First-principles data

Within DFT-r2SCAN, an ordered alloy with zinc at a site fraction x = 1/8 on the aluminum sublattice of AlN in P63mc (wurtzite phase, neutral Al7ZnN8 cell with P3m1 symmetry, under uniaxial tensile stress in the [0001] direction) is found to have a shortest Al–N bond length at peak stress among bonds present in the unstrained crystal of 1.87 angstrom, a longest Al-N distance at maximum stress among pairs that are neighbours in the undeformed lattice of 2.34 angstrom, a shortest Zn–N bond length at peak stress among bonds present in the unstrained crystal of 2.08 angstrom and a longest Zn-N distance at maximum stress among pairs that are neighbours in the undeformed lattice of 2.22 angstrom.